Computed values

gaseous ZrC14H28O5 in the saturated vapor over solid Zr2(acac)2(OiPr)6, molecular crystal, space group P-1, 1 formula unit per primitive cell by r²SCAN+rVV10//rev-vdW-DF2 (remark: the same calculation in rev-vdW-DF2 missed its lab check on differences between like compounds; melting and decomposition are ignored; the volume may be wrong, to judge by measurements) -> mole fraction (at the temperature where the vapor pressure is 1 Torr) 0.00099
gaseous ZnC10H20N2S4 in the saturated vapor over solid Zn2(S2CNEt2)4, molecular crystal, space group P21/c, 2 formula units per primitive cell by r²SCAN-D4//rev-vdW-DF2 (remark: the same calculation in rev-vdW-DF2 missed its lab check on differences between like compounds; melting and decomposition are ignored; this method overstates metal-organics' vapor pressures, on average over tenfold) -> mole fraction (at the temperature where the vapor pressure is 1 Torr) 1
gaseous Nb2Cl6O2 in the saturated vapor over solid NbOCl3, chain structure, space group P-421m, 4 formula units per primitive cell by PBE0-D4//rev-vdW-DF2 (remark: the same calculation in rev-vdW-DF2 missed its lab check on differences between like compounds; melting and decomposition are ignored; the crystal's vibrations may need more k-points) -> mole fraction (at the temperature where the vapor pressure is 1 Torr) 1.7e-05